| Compound | Case | Theory | Quadrupole coupling eQVzz/h of ⁶⁹Ga [MHz] | Field-gradient asymmetry η | Net spin on the atom (in its Voronoi cell) [electrons] | Net d spin on the atom (in its PAW sphere) [electrons] |
|---|---|---|---|---|---|---|
| Ga1 N1 | As_{N}–Mn_{Ga} complex, charge -1, spin 5/2, about C3v symmetry, nucleus: Ga with 4 N at 1.96 to 1.98 Å, 5.66 Å from the atom with the most spin | DFT-HSE06 | 9.61 | 0.00 | 0.005 | 0.001 |